{"compound": "fcc Ir(100) with one adsorbed Ti atom per cell", "system": "118 Å² surface cell", "method": "r²SCAN + Boltzmann transport", "remark": "this method missed its lab check", "1 − p, with p the Fuchs specularity parameter (0 for specular reflection)": 0.428, "one surface's contribution to (ρ − ρ0)d in a thick film [μΩ cm nm]": 3.18, "σd (diffuse scattering, per defect) [Å²]": 19.1, "increase in ρt over the clean surface, normalized to 1 defect per nm² [μΩ cm nm]": 1.42}
{"compound": "fcc Rh(110) with a single F adatom per supercell", "system": "surface area per cell: 123 Å²", "method": "LAK + Boltzmann transport", "remark": "the same calculation in r2SCAN missed its lab check", "1 − p, with p the Fuchs specularity parameter (0 for specular reflection)": 0.596, "current-direction-averaged slope of film resistivity versus inverse thickness per surface, thick-film limit [μΩ cm nm]": 3.54, "resistivity increase due to surface scattering times film thickness, per surface, for thick films carrying current along [1-10] [μΩ cm nm]": 2.85, "resistivity increase due to surface scattering times film thickness, per surface, for thick films carrying current along [001] [μΩ cm nm]": 4.24, "σd (diffuse scattering, per defect) [Å²]": 8.9, "increase in ρt over the clean surface, normalized to 1 defect per nm² [μΩ cm nm]": 0.53}
{"compound": "bcc W(100) roughened by 0.5 monolayer of its own atoms on random lattice sites", "system": "2 structures sampled and averaged, surface repeat unit of 161 Å²", "method": "PBEsol + Boltzmann transport", "remark": "the same calculation in r2SCAN missed its lab check; the bare face reconstructs in this cell", "1 − p, with p the Fuchs specularity parameter (0 for specular reflection)": 0.815, "one surface's contribution to (ρ − ρ0)d in a thick film [μΩ cm nm]": 14.11}